First-principles data

1. substrate-free 1L 2H-WSe<sub>2</sub> with one Ti adatom: dielectric-dependent range-separated hybrid r2SCAN (remark: the same atoms are lower as another defect; such values missed their lab check) transition level above valence band (+1/0) 1.50 eV, transition level below conduction band (+1/0) 1.07 eV, transition level relative to the vacuum level (+1/0) -4.26 eV, transition level above valence band (0/-1) 2.60 eV, transition level below conduction band (0/-1) -0.02 eV, transition level relative to the vacuum level (0/-1) -3.17 eV
2. isolated system of one neutral neon atom and one neutral indium atom, ΔE = E<sub>pair</sub> − ΣE_atom, lowest electronic state identified: scalar-relativistic Hartree-Fock (remark: not checked against measurements) interaction energy (1.8 Å apart) 3.119 eV, interaction energy (2 Å apart) 1.614 eV, interaction energy (2.2 Å apart) 0.883 eV, interaction energy (2.4 Å apart) 0.498 eV, interaction energy (2.6 Å apart) 0.284 eV, interaction energy (2.8 Å apart) 0.162 eV